Computed values

We ran rev-vdW-DF2 on the band of the antisymmetric Zr-O stretch of OH bonded to two Zr (2 modes per cell) at the reacting site after the step O-H* + HfCl4 → O-HfCl3* + HCl on hydroxylated m-ZrO2(001) surface at a bridging OH coverage of 7.5 nm⁻² (1.1 nm² cell) (remark: the product may have lower forms) and found that its mean length of the stretching bonds is 2.120 Å.

We ran LAK on r2SCAN geometries on a Ga atom (bonded to 5 O; 3.42 Å from the defect) at an O vacancy holding two H (charge 0; as two H on metals; the missing O was bonded to 3 Ga; nearest metals Ga at 1.9 Å, Ga at 2.3 Å, Ga at 2.7 Å, Ga at 3.0 Å and Ga at 3.3 Å) in amorphous In-Ga oxide (In:Ga = 1:2) (remark: such values missed their lab check; a learned potential made the glass; includes a lasting rearrangement of the glass) and found that its quadrupole coupling C_Q of ⁷¹Ga is 9.3 MHz.

When the C(O)–V(O) center in m-hafnium(IV) oxide (on the O site with 4 Hf neighbours at a mean 2.20 Å and the O site with 3 Hf neighbours at a mean 2.08 Å, net spin 1 μB at charge +1 and 0 μB at charge 0) is calculated with DD-r2SCAN (remark: one charge is never the lowest (negative U); such values missed their lab check), the emission width at 0 K (electron capture at charge +1) is 0.50 eV.

We ran LDA on r2SCAN+rVV10 geometries on a freestanding (001)-oriented brookite (Pbca) TiO2 film 6 cation layers thick (indexed on a 9.2 × 5.4 × 5.1 Å cell, with 1 × (O replaced by 2 Cl) on each face per 50 Å² cell) (remark: not checked against measurements) and found that its surface energy (mean of both faces, relative to the crystal and free HCl and H2O at 0 K) is 0.74 J/m², its energy change from the bare film (per O replaced by 2 Cl, taking up HCl and giving off H2O, negative if favorable) is -1.823 eV and its magnitude of the difference between its faces' vacuum levels is 0.00 eV.